{"formula": "amorphous InGaZnO4 of low density (5.53 g/cm³)", "case": "O atom (bonded to 1 In, 1 Ga and 1 Zn; 2.91 Å from the defect) at interstitial H (charge -1; as H on metal; nearest metals Zn at 1.6 Å, Zn at 1.7 Å, Zn at 2.9 Å, Zn at 3.1 Å and In at 3.3 Å)", "xc": "HSE06 on r2SCAN geometries", "remark": "such values missed their lab check; a learned potential made the glass; usually not the lowest form at this charge", "quadrupole coupling C_Q of ¹⁷O [MHz]": 4.38}